| crystal | case | method | remark | result |
|---|---|---|---|---|
| a-SiO₂ with an OH site density of 4.1 sites/nm² | reaction O-H* + MoO2Cl2 → O-MoO2Cl* + HCl at a full inhibitor layer of phenylphosphonic acid (bound by PhPO3H2 + OH* → PC6H6O3* + H2O; 3.4 per nm²), supercell area of 1.45 nm² | HSE06-D3(BJ)//r2SCAN+rVV10 | not checked against measurements; a higher saddle may lie on the way; a surface atom is drawn up, over an unknown barrier; an unconfirmed saddle; one patch of a glass that a learned potential made; the slab has a lower form | ΔE_TS (vs. separated reactants) 1.19 eV; activation barrier relative to the adsorbed state 2.41 eV |
| a-HfO₂ with an OH site density of 6.7 sites/nm² | reaction HfCl4 → HfCl3* + Cl* at a full inhibitor layer of methanethiol (bound by MeSH + OH* → CH3S* + H2O; 3.3 per nm²), 1.19 nm² surface unit cell, gas-phase pressure of 10 Pa | transition-state theory on ωB97M-V//r2SCAN+rVV10 | not checked against measurements; from a constrained structure, not a true saddle; one patch of a glass that a learned potential made; the constraint may raise the top; the product can fall back, so it assumes a further step that takes 1 s; with estimated vibrations | log10 of the net rate per site in s⁻¹ at 150 °C, for this reaction in the absence of competing ones -0.9; log10 of the net rate per site in s⁻¹ at 250 °C, for this reaction in the absence of competing ones -0.6; log10 of the net rate per site in s⁻¹ at 350 °C, for this reaction in the absence of competing ones -0.7 |
| clean (111) surface of copper | reaction Mn(EtCp)2 → C14H17Mn* + H* (by C-H scission; Mn(EtCp)2 = bis(ethylcyclopentadienyl)manganese), supercell area of 0.88 nm² | optB88-vdW//r2SCAN+rVV10 | r2SCAN+rVV10 missed its lab check on barriers; crowded by its periodic images; the gas's spin state is unsure | ΔE_TS (vs. separated reactants) -1.62 eV |
| bare TiN(100) surface | bis(ethylcyclopentadienyl)ruthenium adsorbed on a full inhibitor layer of butylsilane (bound by SiH3(nBu) → SiC4H11* + ½ H2; 5.6 per nm²), 1.78 nm² surface unit cell, gas-phase pressure of 10 Pa | transition-state theory on r2SCAN+rVV10 | not checked against measurements; with estimated vibrations | lg θ_eq for molecular adsorption at 250 °C, with no reactions considered -10.5 |
| clean (110) surface of tungsten | reaction [C8H17S]* + HfCl4 → Cl* + [C8H17S]HfCl3* at a full inhibitor layer of 1-octanethiol (bound by OctSH → C8H17S* + ½ H2; 6.1 per nm²), less one molecule per cell,, supercell area of 1.48 nm² | r2SCAN+rVV10 | - | d(Hf–S) of the reacting pair at the TS 2.65 Å; d(Hf–Cl) of the reacting pair at the TS 3.08 Å; d(Cl–W) of the reacting pair at the TS 2.46 Å |
| Ru(0001), with a quarter layer of O in hcp hollows (2×2) | tetrakis(dimethylamido)hafnium adsorbed on a full inhibitor layer of (dimethylamino)trimethylsilane (bound by SiMe3(NMe2) → SiC3H9* + C2H6N*; 1.1 per nm²), 1.76 nm² cell | transition-state theory on rev-vdW-DF2//r2SCAN+rVV10 | not checked against measurements; with estimated vibrations | Arrhenius activation energy E_a,des for desorption of the intact molecule, T = 250 °C 0.74 eV; log10 of the molecular desorption rate constant in s⁻¹ at 150 °C 10.3; log10 of the molecular desorption rate constant in s⁻¹ at 250 °C 12.0 |
| AlN(0001), with NH2 on three in four of the top Al atoms and NH3 on the rest, carrying the product of N-H* + Ru(cymene)(chd) → N-Ru(cymene)(chd·H)* | reaction Ru(cymene)(chd·H)* + H2 → RuH(cymene)* + chd·H2, supercell area of 1.00 nm² | rev-vdW-DF2//r2SCAN+rVV10 | not checked against measurements; a higher saddle may lie on the way; a lower path may exist; the polar slab has an unscreened field; the precursor's own reaction is doubtful | ΔE_TS (vs. separated reactants) 1.19 eV; largest barrier from a minimum on the path itself 0.29 eV |
| a-Al₂O₃ with an OH site density of 7.2 sites/nm² | trimethylindium adsorbed on a full inhibitor layer of aniline (bound by aniline + OH* → C6H6N* + H2O; 4.5 per nm²), less one molecule per cell,, supercell area of 1.11 nm² | r2SCAN+rVV10 | one patch of a glass that a learned potential made; the slab has a lower form | minimum C(molecule)–Al(surface) distance 2.49 Å; vertical position of the precursor's In atom relative to the topmost non-hydrogen atom of the unperturbed layer, positive above -0.6 Å; adsorbate net charge from Bader analysis -0.03 e |